Compound  Space group  Functional  Result
WMn7O12  Im-3, #204  r²SCAN  largest atomic moment 3.43 μB; magnetisation 1.79 T; size of the spin polarisation at Fermi level 100 %; lead of parallel spins over the best other order 14 meV per magnetic atom
Cr2BrCl3  Pm, #6  r2SCAN+rVV10  largest atomic moment 3.41 μB; magnetisation 0.00 T; lead of parallel spins over the best other order -6 meV per magnetic atom
K4Ni3F11  Cmmm  r2SCAN+U  largest atomic moment 1.68 μB; magnetisation 0.00 T; lead of parallel spins over the best other order -35 meV per magnetic atom
ZnCuEuP2  P3m1, #156  r²SCAN  largest atomic moment 6.59 μB; magnetisation 0.82 T; size of the spin polarisation at Fermi level 56 %; lead of parallel spins over the best other order 0.0 meV per magnetic atom